Calculated properties

1. surface step MoO$_{2}$I$_{2}$* + Al* → MoO$_{2}$I* + AlI* on the (110) face of molybdenum: RPBE//rev-vdW-DF2 (remark: this method puts whole depositions too far uphill; a bond is so stretched that an adsorbate may be little more than its pieces) reaction energy for separately adsorbed reactants and products 0.09 eV
2. scission of surface-bound CCCHCCHCC into surface-bound CCHCCHCC and a carbon adatom on Ru(10$\bar{1}$5): rev-vdW-DF2 (remark: not checked against measurements) reaction energy for separately adsorbed reactants and products -0.17 eV